First-principles data

At the scalar-relativistic MP2 level, a two-atom system of uncharged Ga and Te in free space (ΔE = E_pair − ΣE_atom, lowest electronic state identified) (remark: not checked against measurements) shows an interaction energy (0.8 Å apart) of 469.3 eV, an interaction energy (0.9 Å apart) of 284.6 eV, an interaction energy (1 Å apart) of 174.2 eV, an interaction energy (1.1 Å apart) of 108.7 eV, an interaction energy (1.2 Å apart) of 68.99 eV and an interaction energy (1.3 Å apart) of 44.17 eV. According to scalar-relativistic MP2, a two-atom system of uncharged C and Na in free space (ΔE = E_pair − ΣE_atom, lowest electronic state identified) (remark: not checked against measurements) has an interaction energy (0.7 Å apart) of 66.17 eV, an interaction energy (0.8 Å apart) of 41.69 eV, an interaction energy (0.9 Å apart) of 27.42 eV, an interaction energy (1 Å apart) of 18.89 eV, an interaction energy (1.1 Å apart) of 13.37 eV and an interaction energy (1.2 Å apart) of 9.521 eV. At the scalar-relativistic r2SCAN level, an isolated pair of neutral Cr and Cu atoms (lowest electronic state found, relative to the separate atoms) (remark: not checked against measurements) shows an interaction energy (1.2 Å apart) of 28.78 eV, an interaction energy (1.3 Å apart) of 17.76 eV, an interaction energy (1.4 Å apart) of 10.90 eV, an interaction energy (1.5 Å apart) of 6.502 eV, an interaction energy (1.6 Å apart) of 3.626 eV and an interaction energy (1.8 Å apart) of 0.453 eV. At the scalar-relativistic LDA level, a two-atom system of uncharged Sc and Ni in free space (ΔE = E_pair − ΣE_atom, lowest electronic state identified) (remark: not checked against measurements) shows an interaction energy (0.2 Å apart) of 10879.2 eV, an interaction energy (0.25 Å apart) of 6642.5 eV, an interaction energy (0.3 Å apart) of 4253.2 eV, an interaction energy (0.35 Å apart) of 2863.1 eV, an interaction energy (0.4 Å apart) of 2020.4 eV and an interaction energy (0.45 Å apart) of 1473.5 eV. At the scalar-relativistic Hartree-Fock level, an isolated pair of neutral Fe and Bi atoms (lowest electronic state found, relative to the separate atoms) (remark: not checked against measurements; lacks spin-orbit coupling, which matters here) shows an interaction energy (1 Å apart) of 205.7 eV, an interaction energy (1.1 Å apart) of 136.8 eV, an interaction energy (1.2 Å apart) of 91.62 eV, an interaction energy (1.3 Å apart) of 61.09 eV, an interaction energy (1.4 Å apart) of 41.27 eV and an interaction energy (1.5 Å apart) of 28.28 eV. According to scalar-relativistic ωB97M-V, a two-atom system of uncharged N and In in free space (ΔE = E_pair − ΣE_atom, lowest electronic state identified) (remark: not checked against measurements) has an interaction energy (0.15 Å apart) of 11212.9 eV, an interaction energy (0.2 Å apart) of 6542.4 eV, an interaction energy (0.25 Å apart) of 4067.8 eV, an interaction energy (0.3 Å apart) of 2660.8 eV, an interaction energy (0.35 Å apart) of 1829.8 eV and an interaction energy (0.4 Å apart) of 1312.9 eV. According to scalar-relativistic r2SCAN, a two-atom system of uncharged B and Pb in free space (ΔE = E_pair − ΣE_atom, lowest electronic state identified) (remark: not checked against measurements; lacks spin-orbit coupling, which matters here) has an interaction energy (0.8 Å apart) of 142.3 eV, an interaction energy (0.9 Å apart) of 88.76 eV, an interaction energy (1 Å apart) of 56.58 eV, an interaction energy (1.1 Å apart) of 36.42 eV, an interaction energy (1.2 Å apart) of 23.33 eV and an interaction energy (1.3 Å apart) of 14.62 eV. At the scalar-relativistic MP2 level, an isolated pair of neutral Cu and Cs atoms (lowest electronic state found, relative to the separate atoms) (remark: not checked against measurements) shows an interaction energy (0.3 Å apart) of 9567.7 eV, an interaction energy (0.9 Å apart) of 267.9 eV, an interaction energy (1 Å apart) of 163.6 eV, an interaction energy (1.1 Å apart) of 102.3 eV, an interaction energy (1.2 Å apart) of 65.34 eV and an interaction energy (1.3 Å apart) of 42.20 eV. According to scalar-relativistic MP2, a two-atom system of uncharged Ar and Ti in free space (ΔE = E_pair − ΣE_atom, lowest electronic state identified) (remark: not checked against measurements) has an interaction energy (2 Å apart) of 2.251 eV, an interaction energy (2.2 Å apart) of 1.233 eV, an interaction energy (2.4 Å apart) of 0.757 eV, an interaction energy (2.6 Å apart) of 0.500 eV, an interaction energy (2.8 Å apart) of 0.335 eV and an interaction energy (3 Å apart) of 0.218 eV. According to scalar-relativistic Hartree-Fock, a two-atom system of uncharged Ge and Rb in free space (ΔE = E_pair − ΣE_atom, lowest electronic state identified) (remark: not checked against measurements) has an interaction energy (0.7 Å apart) of 598.0 eV, an interaction energy (0.8 Å apart) of 355.3 eV, an interaction energy (0.9 Å apart) of 224.7 eV, an interaction energy (1 Å apart) of 148.9 eV, an interaction energy (1.1 Å apart) of 101.3 eV and an interaction energy (1.2 Å apart) of 69.80 eV. At the scalar-relativistic ωB97M-V level, an isolated pair of neutral Cl and Zr atoms (lowest electronic state found, relative to the separate atoms) (remark: not checked against measurements) shows an interaction energy (0.6 Å apart) of 728.8 eV, an interaction energy (0.7 Å apart) of 454.9 eV, an interaction energy (0.8 Å apart) of 293.8 eV, an interaction energy (0.9 Å apart) of 190.2 eV, an interaction energy (1 Å apart) of 123.2 eV and an interaction energy (1.1 Å apart) of 80.03 eV. According to scalar-relativistic ωB97M-V, a two-atom system of uncharged Li and Sc in free space (ΔE = E_pair − ΣE_atom, lowest electronic state identified) (remark: not checked against measurements) has an interaction energy (0.07 Å apart) of 8113.4 eV, an interaction energy (0.1 Å apart) of 4819.7 eV, an interaction energy (0.125 Å apart) of 3405.3 eV, an interaction energy (0.15 Å apart) of 2535.3 eV, an interaction energy (0.2 Å apart) of 1548.0 eV and an interaction energy (0.25 Å apart) of 1010.3 eV.